PBEsol + Boltzmann transport with a constant mean free path run on MoGe2 (Pnma), r2SCAN structure, axes b < a < c (remark: not checked against measurements) finished: transverse orbital magnetoresistance Δρ/ρ (averaged over three axes, with field times mean free path at 100 T nm) = 2.6 %, transverse orbital magnetoresistance Δρ/ρ (averaged over three axes, with field times mean free path at 1000 T nm) = 84 %, longitudinal orbital magnetoresistance Δρ/ρ (averaged over three axes, with field times mean free path at 100 T nm) = 1.0 %, longitudinal orbital magnetoresistance Δρ/ρ (averaged over three axes, with field times mean free path at 1000 T nm) = 15 %